DFT results

Calculations on CuEuP [P6_3/mmc, #194] with HSE yield a theoretical bandgap energy of 0.00 eV.

Calculations on EuI6KRb2 [C2/m, #12] with r2SCAN+rVV10 yield a Js of 0.15 T and a P(EF) of 99 %.

With r²SCAN, we obtain for strontium sulfide (SrS) [Pm-3m, #221] a per-atom electron population of the occupied S(3p) states of 5.4 and a band center ε_3p − E_VBM of occupied S states of -1.81 eV.

With r2SCAN+rVV10, we obtain for In2H2Te2SO11 [C2/c] a hole eff. mass (b direction) of 2.6 m_e, a hole eff. mass (9° from [10−1]) of 9.8 m_e and a hole eff. mass (6° from [101]) of 17 m_e.

Calculations on HfLi3Se8Y3 [R-3m, #166] with r2SCAN shifted to the HSE06 gap yield a n∞ of 2.52, an electronic dielectric constant of 6.35, an index of refraction at 589 nm of 2.75, an optical anisotropy Δn in the long-wavelength limit of 0.160, a 589 nm birefringence of 0.240 and an optical absorption edge at 1 μm⁻¹ (direct transitions only) of 2.57 eV.

With r²SCAN, we obtain for MgScSn4 [I4/mcm, #140] a reflectivity at 450 nm of 57 %, a reflectivity at 550 nm of 58 %, a reflectivity at 633 nm of 61 % and a reflectivity at 650 nm of 61 %.

Calculations on EuIrO6Sr3 [R-3c, #167] with r²SCAN yield a Eu-site μ_spin magnitude (incl. SOC) of 6.12 μ_B.

Calculations on holmium hydride oxide (HoHO) [F-43m, #216] with r²SCAN yield an average Bader charge of Ho of 2.10 e, an average Bader charge of O of -1.42 e and an average Bader charge of H of -0.69 e.

With r²SCAN, we obtain for GeNi3Sc2 [R-3m, #166] a Re(ε) at 633 nm of -3.5 and an ε″(633 nm) of 16.

With r²SCAN, we obtain for FeRhTi2 [Fm-3m, #225] a Re(ε) at 633 nm of 0.57 and an ε″(633 nm) of 27.

With r2SCAN+rVV10, we obtain for Cs4Te4V [P4_2/nmc, #137] a valence band edge splitting ΔEv between spin channels of 0.66 eV and an energy of the other spin channel's band edge above the conduction band minimum of 0.97 eV.

With r²SCAN, we obtain for CaNiRhGe2 [I-4m2] an on-site magnetic moment m_Ni of 0.24 μ_B and an on-site magnetic moment m_Rh of 0.10 μ_B.

With r2SCAN+U, we obtain for MnO4Zn2 [P4_322, #95] a compression modulus of 184 GPa.

Calculations on Hf3ZrSi4 [Pm] with r²SCAN yield a σ_abs/V for a small spherical nanoparticle in water at λ = 400–700 nm of 14 μm²/μm³ and a σ_abs/V for a small spherical nanoparticle in water at λ = 700–1350 nm of 4.8 μm²/μm³.

With r²SCAN, we obtain for Cs2RbMnH6 [I4/mmm] a per-atom electron population of the occupied H(1s) states of 1.5 and a band center ε_1s − E_VBM of occupied H states of -3.81 eV.

With r²SCAN, we obtain for Na2RuTeO6 [R3] a per-atom electron population of the occupied O(2p) states of 5.0 and a band center ε_2p − E_VBM of occupied O states of -4.18 eV.

Calculations on Rh3TaZn2 [Cmmm, #65] with r²SCAN yield an interband imaginary permittivity ε″ at 0.5 eV of 44, an interband imaginary permittivity ε″ at 0.75 eV of 35, an interband imaginary permittivity ε″ at 1 eV of 30, an interband imaginary permittivity ε″ at 1.25 eV of 23, an interband imaginary permittivity ε″ at 1.5 eV of 20 and an interband imaginary permittivity ε″ at 2 eV of 19.

With r²SCAN, we obtain for F12K4PdZn3 [Im-3m, #229] a ΔE_hull of 13 meV atom⁻¹, a cohesive energy Ec of 3.77 eV per atom and a ρ of 4.12 g/cm3.

With r²SCAN, we obtain for SrAu4Ga4 [P42/nmc] an interband imaginary permittivity ε″ at 0.5 eV of 100, an interband imaginary permittivity ε″ at 0.75 eV of 74, an interband imaginary permittivity ε″ at 1 eV of 47, an interband imaginary permittivity ε″ at 1.25 eV of 33, an interband imaginary permittivity ε″ at 1.5 eV of 25 and an interband imaginary permittivity ε″ at 2 eV of 20.

Calculations on Ge2SSe [Pmc2_1, #26] with r2SCAN+rVV10 yield an elastic stiffness C11 of 97.1 GPa, an elastic stiffness C12 of 37.0 GPa, an elastic stiffness C13 of 13.0 GPa, an elastic stiffness C22 of 40.1 GPa, an elastic stiffness C23 of 8.3 GPa and an elastic stiffness C33 of 48.5 GPa.

Calculations on RbNaTlSb [R3m] with r2SCAN+rVV10 yield a me* (DOS) of 1.2 m_e, a conduction-band effective DOS at room temperature of 3.3e+19 cm^-3, a ΔE to next CB of 0.84 eV, a hole mass of 0.65 m_e, a hole density-of-states effective mass of 2.3 m_e and a valence-band effective DOS at room temperature of 8.5e+19 cm^-3.

Calculations on Sr2Ir4Sn3Bi [P-4m2] with r²SCAN yield a Sr 4d contribution to N(EF) in states per eV per Sr atom of 0.41, an Ir 5d contribution to N(EF) in states per eV per Ir atom of 0.49, a Sn 5s contribution to N(EF) in states per eV per Sn atom of 0.050, a Sn 5p contribution to N(EF) in states per eV per Sn atom of 0.33, a Bi 6s contribution to N(EF) in states per eV per Bi atom of 0.049 and a Bi 6p contribution to N(EF) in states per eV per Bi atom of 0.49.

Calculations on Bi2(SO4)3 [R-3] with HSE yield a theoretical Eg^dir of 5.98 eV, a theoretical band gap with SOC of 4.66 eV and a theoretical smallest same-k valence-to-conduction gap with SOC of 4.66 eV.

Calculations on VMoPd [P4/nmm] with r²SCAN yield an on-site magnetic moment m_V of 0.28 μ_B and an on-site magnetic moment m_Mo of -0.04 μ_B.

With r²SCAN, we obtain for Au3In8Sr3 [C2/m, #12] (remark: metallic, and in good metals electrons carry most of the heat) a Pugh ratio (K/G) of 2.23, a longitudinal sound velocity of 3.23 km/s, a speed of sound (transverse waves) of 1.71 km/s, an average sound speed v_avg of 1.91 km/s, a Debye temperature θD of 194 K and a κph,min of 0.43 W/m·K.

With r²SCAN, we obtain for AlPt2RhSn2Y3 [Amm2, #38] a reflectivity at 450 nm of 49 %, a reflectivity at 550 nm of 49 %, a reflectivity at 633 nm of 47 % and a reflectivity at 650 nm of 46 %.

With r2SCAN+U, we obtain for Li4MnO12W3 [P2, #3] a hole eff. mass (4° from [101]) of 3.5 m_e, a hole eff. mass (b direction) of 11 m_e and a hole eff. mass (5° from [10−1]) of 49 m_e.

Calculations on CuPd6Pt3 [P2_1/m, #11] with r²SCAN yield an average Bader charge of Pd of 0.03 e, an average Bader charge of Pt of -0.15 e and an average Bader charge of Cu of 0.28 e.

Calculations on BaO6OsSc [P312, #149] with r²SCAN yield a density of states at the Fermi level of 0.34 per eV per atom.

Calculations on AcBrN [C2/m, #12] with r2SCAN+rVV10 yield a theoretical bandgap energy of 0.82 eV.

Calculations on BaGa4Ni6 [P-6m2, #187] with r²SCAN yield an interband imaginary permittivity ε″ at 3 eV of 11 and an interband imaginary permittivity ε″ at 5 eV of 6.8.

With r2SCAN+U+rVV10, we obtain for Sr2FeO3Br [P4/nmm] an avg. Bader vol. (Sr) of 16.6 Å^3, an avg. Bader vol. (Fe) of 8.2 Å^3, an avg. Bader vol. (O) of 14.0 Å^3 and an avg. Bader vol. (Br) of 33.6 Å^3.